First-principles data

* C8H9BrOS [P-1]: r2SCAN+rVV10 elastic stiffness C11 19.1 GPa, elastic stiffness C12 5.0 GPa, elastic stiffness C13 10.8 GPa, elastic stiffness C22 19.9 GPa, elastic stiffness C23 12.7 GPa, elastic stiffness C33 19.5 GPa
* Nb4GeB2As [P-6m2]: r2SCAN elastic stiffness C11 291 GPa, elastic stiffness C12 126 GPa, elastic stiffness C13 143 GPa, elastic stiffness C33 323 GPa, elastic stiffness C44 175 GPa
* La3Ga3Al8 [Immm]: r2SCAN elastic stiffness C44 58.6 GPa, elastic stiffness C55 50.6 GPa, elastic stiffness C66 60.6 GPa
* quadruple perovskite CaCu3Ru4O12: r2SCAN elastic stiffness C11 418 GPa, elastic stiffness C12 147 GPa, elastic stiffness C44 79.9 GPa